Computed values

(010)-oriented Cu2ClBr surface [No. 26], 19.9-Å-thick slab; DFT-PBEsol; surface energy: -0.09 J/m²
Sc3In2N5 [R-3m], neutral N vacancy (site 3 of 3), 30-atom cell, from the pure elements; DFT-PBE; ΔE_f: 3.85 eV
Na2ZnTaO4 [No. 187], Na_{Zn}[0], 32-atom simulation cell, with respect to the elemental phases; DFT (r2SCAN); ΔE_f: -1.82 eV
(010)-oriented W5Mo surface [No. 65], 4.5-Å-thick slab; DFT-PBE; surface energy: 3.04 J/m²